Calculated properties

With one-shot HSE06 on r²SCAN+rVV10 orbitals and geometries, we obtain for a free-standing HfO2 slab (parent phase: tetragonal P42/nmc, orientation: (110), cation layers: 6) (indexed in a 3.6 × 3.6 × 5.2 Å basis, double-sided replacement of oxygen with NH, 1 per side per 26 Å² cell) (remark: not checked against measurements; the film left that phase as it relaxed, and what it became depends on the search; sensitive to the arrangement of H; the k-mesh can miss a band edge) a mean ionization potential (IP) of the top and bottom surfaces of 6.32 eV, an E_vac − E_CBM averaged over both faces of 1.91 eV and a calculated VBM–CBM gap (counting any surface states) of 4.4 eV.

With HSE06 on r²SCAN geometries, we obtain for an O atom (bonded to 1 In, 2 Ga and 1 Zn at 1.82 to 2.25 Å) in non-crystalline In–Ga–Zn oxide with [In]:[Ga]:[Zn] = 2:2:1 (melt-quench model no. 7, without defects) (remark: such values missed their lab check; a learned potential made the glass) a ¹⁷O quadrupole coupling constant (C_Q) of 3.89 MHz.

With transition-state theory on HSE06-D3(BJ)//r²SCAN+rVV10, we obtain for the reaction [CH3O3S]* + Ru(EtCp)2 → EtCp* + [CH3O3S]Ru(EtCp) (Ru(EtCp)2 = bis(ethylcyclopentadienyl)ruthenium) at a full inhibitor layer of methanesulfonic acid (bound by MeSO3H + OH* → CH3SO3* + H2O; 3.4 per nm²), less one molecule per cell, on amorphous SiO2 with 4.1 OH/nm² (at a gas pressure of 10 Pa, in a 1.45 nm² simulation cell) (remark: not checked against measurements; from a constrained structure, not a true saddle; one patch of a glass that a learned potential made; the constraint may raise the top; the slab has a lower form; with estimated vibrations) a log10(k/s⁻¹) from the adsorbed state at 250 °C of -28.7.

With scalar-relativistic Hartree-Fock, we obtain for an isolated pair of neutral He and Y atoms (lowest electronic state found, relative to the separate atoms) (remark: not checked against measurements) an interaction energy ΔE_int at 2.2 Å of 0.550 eV, an interaction energy ΔE_int at 2.4 Å of 0.412 eV, an interaction energy ΔE_int at 2.6 Å of 0.316 eV, an interaction energy ΔE_int at 2.8 Å of 0.241 eV, an interaction energy ΔE_int at 3 Å of 0.179 eV and an interaction energy ΔE_int at 3.25 Å of 0.120 eV.